First-principles data

[r2SCAN+rVV10//rev-vdW-DF2] reaction CN* → C* + N* on N-terminated ε-TaN(10-11) (remark: not checked against measurements): energy of reaction with all species adsorbed separately = 0.19 eV
[optB88-vdW//rev-vdW-DF2] MoO2Cl2* dissociation into MoO2Cl* and Cl* on the Si-terminated (112) surface of tetragonal MoSi2 with 12.1 preadsorbed O atoms per nm², surface cell area 1.24 nm² (remark: this method puts whole depositions too far uphill; the surface itself rearranges; an adsorbed state may be short-lived; it may split as it lands; the layer rearranges into a higher form than its reference, and a lower one may exist; the layer has a lower arrangement that the search missed; may include a further rebuilding of the surface): energy of reaction with all species adsorbed separately = 0.76 eV
[optB88-vdW//rev-vdW-DF2] surface reaction CH3N(CH)CH3* → CH3N(CH)CH2* + H* on the Ni-terminated δ-Ni2Si(100) surface (axes b < a < c) (remark: not checked against measurements): energy of reaction with all species adsorbed separately = 0.20 eV
[optB88-vdW//rev-vdW-DF2] step Si2H6* + F* → SiH3SiH2* + HF* on Mo(110) with a preadsorbed F coverage of 10.7 nm⁻², surface cell area 1.12 nm² (remark: not checked against measurements; the layer rearranges into a higher form than its reference, and a lower one may exist; an adsorbed state may be short-lived; it may split as it lands; the layer has a lower arrangement that the search missed): energy of reaction with all species adsorbed separately = -0.56 eV
[rev-vdW-DF2] dissociation step *Al(CH3)3 → *Al(CH3)2 + *CH3 on the Al-terminated (001) facet of theta-phase CuAl2 (remark: this method puts whole depositions too far uphill): energy of reaction with all species adsorbed separately = -0.06 eV
[r2SCAN+rVV10] amorphous TiO2 surface with an OH density of 4.1 nm⁻², reaction [C6H6N]* + TiCl4 → Cl* + [C6H6N]TiCl3 at a full inhibitor layer of aniline (bound by aniline + OH* → C6H6N* + H2O; 2.7 per nm²), 1.46 nm² supercell (remark: not checked against measurements; in the adsorbed product the ligand only bridges to the surface; one patch of a glass that a learned potential made): reaction energy with the products still adsorbed, referenced to the separated reactants = -1.18 eV
[rev-vdW-DF2] reaction Ti(N(CH3)2)2Cl2* + H* → Ti(N(CH3)2)2Cl* + HCl* on Si-terminated C54-TiSi2(111) (remark: this method puts whole depositions too far uphill): energy of reaction with all species adsorbed separately = 1.53 eV
[rev-vdW-DF2//r2SCAN+rVV10] amorphous InGaZnO4 surface with an OH density of 6.9 nm⁻², reaction O-H* + O-W(NtBu)2(NMe2)* → (O)2W(NtBu)2* + HNMe2 (later ligand exchange; following O-H* + W(NtBu)2(NMe2)2 → O-W(NtBu)2(NMe2)* + HNMe2; the grafted W is bonded to one O and one OH of the surface), 1.16 nm² surface cell (remark: not checked against measurements; one patch of a glass that a learned potential made): reaction energy including product desorption = 0.20 eV, ΔE(ads. products), pre-desorption reaction energy = 0.53 eV
[rev-vdW-DF2] dissociation step *Ni(PF3)2 → *Ni(PF3) + *PF3 on the (111) facet of NiSi terminated by both Ni and Si (remark: this method puts whole depositions too far uphill): energy of reaction with all species adsorbed separately = -0.47 eV
[r2SCAN+rVV10//rev-vdW-DF2] elementary step AlH(CH3)2* + RuF5* → AlH(CH3)2F* + RuF4* on Al-terminated RuAl(100) (remark: this method puts whole depositions too far uphill): energy of reaction with all species adsorbed separately = -2.22 eV
[RPBE//rev-vdW-DF2] elementary step N2H4* + Cl* → NH2NH* + HCl* on Rh(111) (remark: not checked against measurements): energy of reaction with all species adsorbed separately = 1.00 eV
[r2SCAN+rVV10] dimerized Si0.5Ge0.5(100)-(2×1) with all dimer atoms singly capped by chlorine, etch step (*Ge)(*Si)(*SiCl)GeCl + HCl(g) → (*Ge)(*SiCl)GeCl2 + *SiH (HCl breaking the Ge-Si back bond), at the Ge that starts bonded to Cl at 2.16, Si at 2.41, Si at 2.47 and Ge at 2.44 Å, whose 2.41 Å bond breaks, 1.22 nm² cell (remark: not checked against measurements; one random arrangement of the alloy; other bonds change too; the product probably lies well above its usual form): energy of reaction (infinitely separated reactants to product) = 0.86 eV
[r2SCAN+rVV10//rev-vdW-DF2] SiI2OH* dissociation to SiI2* + OH* on Mo3Si(110)-Si (remark: not checked against measurements): energy of reaction with all species adsorbed separately = 0.54 eV
[r2SCAN+rVV10] hydrogenated amorphous silicon carbide (SiC:H) with 42% H (modelled as Si40C44H60), reaction Si-H + HCl → Si-Cl + H2 of one molecule with one Si-H bond, lowest found in a search over such bonds (remark: this method missed its lab check on reaction energies; the glass is a bond-switching model): reaction energy E_rxn (w.r.t. the isolated molecule and bare glass, by-product outgassed, negative if downhill) = -1.11 eV
[r2SCAN+rVV10//rev-vdW-DF2] elementary step CH3CO* + * → CH3* + CO* on Ir(111) (remark: not checked against measurements): energy of reaction with all species adsorbed separately = -0.54 eV
[ωB97M-V//r2SCAN+rVV10] amorphous Si3N4 with 4.3×10¹⁴ cm⁻² NH2 and 4.3×10¹⁴ cm⁻² NH, reaction NH2* + iPrOH → OiPr* + NH3 (iPrOH = isopropanol), 1.16 nm² supercell (remark: not checked against measurements; its edge-sharing tetrahedra may be unusually reactive; one patch of a glass that a learned potential made; the slab has a lower form): reaction energy with the products still adsorbed, referenced to the separated reactants = -1.26 eV, E(separated products) − E(separated reactants) = -0.74 eV, energy cost of desorbing the volatile by-product = 0.51 eV
[r2SCAN+rVV10//rev-vdW-DF2] formation of MoN* and H* from Mo(NH)* on the Mo/N-terminated β-Mo2N(001) slab (remark: this method puts whole depositions too far uphill; the program warned about an electronic state): energy of reaction with all species adsorbed separately = -0.21 eV
[HSE06-D3(BJ)//r2SCAN+rVV10] methylated amorphous SiO2 (a model of SiOCH), with 2.8 Si-CH3 and 1.4 OH per nm², reaction O-[C3H9Si]* + Si2Cl6 → O-Si(SiCl3)Cl2* + [C3H9Si]Cl at a full inhibitor layer of (dimethylamino)trimethylsilane (bound by SiMe3(NMe2) + H* → SiC3H9* + C2H7N; 0.7 per nm²), 1.45 nm² cell (remark: not checked against measurements; one patch of a glass that a learned potential made; the slab may have a lower form): reaction energy with the products still adsorbed, referenced to the separated reactants = -0.76 eV, E(separated products) − E(separated reactants) = -0.42 eV
[r2SCAN+rVV10] Pt(111) with 0.9 O per nm² on its terrace, etch step *Pt + *O → PtO(g) (the Pt is an adatom, and takes O from the terrace), 1.07 nm² cell (remark: not checked against measurements; its electronic state is in doubt): reaction energy with the product kept adsorbed in its lowest-energy geometry found = -0.05 eV
[r2SCAN+rVV10//rev-vdW-DF2] bond scission of adsorbed CH3C(C)CH3 that gives CH3C(C)CH2* and H* on nickel (111) (remark: not checked against measurements): energy of reaction with all species adsorbed separately = 0.03 eV
[rev-vdW-DF2//r2SCAN+rVV10] Ge(100)-(2×1), with one H on each dimer atom, reaction SiH4 → SiH3* + H*, 1.28 nm² cell (remark: not checked against measurements): reaction energy with the products still adsorbed, referenced to the separated reactants = -0.09 eV
[r2SCAN+rVV10] hydroxylated (-111) surface of monoclinic ZrO2, bearing 4.5 bridging OH groups per square nanometre, reaction O-H* + SiH(NMe2)3 → O-SiH(NMe2)2* + HNMe2 (first ligand exchange), 1.33 nm² surface cell (remark: not checked against measurements): E(separated products) − E(separated reactants) = -0.65 eV, reaction energy ΔE, separated reactants → separated products, at the most favorable site found = -1.59 eV, reaction energy ΔE, separated reactants → adsorbed products (before desorption) = -1.22 eV, energy needed to release the adsorbed product into the gas phase = 0.58 eV
[rev-vdW-DF2//r2SCAN+rVV10] hydroxylated m-HfO2(-111) (2.3 terminal OH/nm², 2.3 bridging OH/nm²), reaction Hf(NMe2)4 → HfC6H18N3* + C2H6N(H)* (in which the surface's O-H bond parts, with what it took from the surface in brackets; Hf(NMe2)4 = tetrakis(dimethylamido)hafnium), 1.31 nm² supercell (remark: not checked against measurements): reaction energy before product desorption, relative to the separated reactants, with the surface annealed = -4.21 eV
[r2SCAN+rVV10//rev-vdW-DF2] reaction RuO(dmpd)* → Ru(dmpd)* + O* on Ru(0001), dmpd: 2,4-dimethylpentadienyl (remark: this method puts whole depositions too far uphill): energy of reaction with all species adsorbed separately = -0.26 eV